BaFe3NiP12 in R-3 was studied in r2SCAN with spin-orbit coupling, where its absolute energy offset of the nearest Weyl/Dirac point from the Fermi energy in r²SCAN equals 0.03 eV and its r2SCAN Weyl node separation Δk for the nodes nearest EF equals 0.00 Å⁻¹.